DFT results

Compound & Space group & System & Theory & Lowest optical phonon at the zone centre (negative if imaginary) [cm⁻¹] \\
\hline
Mg$_{6}$IrRh$_{2}$Cu$_{3}$ & C2/m & - & r²SCAN & 53.69 \\
Mn$_{2}$SnS$_{4}$ & Cmmm & +1.5% shear strain between [010] and [100] & MACE-MPA-0 (machine-learned potential) & 71.00 \\